At the r2SCAN+rVV10 level, an unsupported 5-cation-layer ZrO$_{2}$ (111) slab cleaved from the monoclinic P21/c phase (pristine surface, (1×2) cell) (remark: not checked against measurements) shows an avg. bond length of surface O (CN = 2) of 2.01 Å, a mean QTAIM charge of surface O with 2 nearest-neighbour cations of -1.26 e, an avg. bond length of surface O (CN = 3) of 2.16 Å, a mean QTAIM charge of surface O with 3 nearest-neighbour cations of -1.34 e, an avg. bond length of surface O (CN = 4) of 2.22 Å and a mean QTAIM charge of surface O with 4 nearest-neighbour cations of -1.35 e.
According to r2SCAN, a Ge interstitial defect ($\mathrm{Ge_{i}}$) in cobalt silicide (CoSi$_{2}$) (Fm-3m) (remark: not checked against measurements; a lower, disordered structure isn't counted; it pushes an atom of Co off its site) has a solution energy of Ge relative to bulk Ge of 2.05 eV.
According to PBEsol, wz-GaN with a cation-site Sb concentration of 4.17% (fully relaxed, single Ga$_{46}$Sb$_{2}$N$_{48}$ SQS, single domain) (remark: not checked against measurements; functionals disagree widely) has a stress-form piezoelectric constant (e33) of 0.10 C/m2.
According to TASK, interstitial H near the interface of fully strained Si$_{0.5}$Ge$_{0.5}$ on Si(001) (0.0 Å into the Si from interface 1, bonded to 1 Ge + 1 Si at charge +1, bonded to 1 Si at charge -1) (remark: one site in one model; the same calculation in HSE06 missed its lab check) has an ε(+1/-1) − E$_{VBM}$, Si$_{0.5}$Ge$_{0.5}$ of 0.13 eV.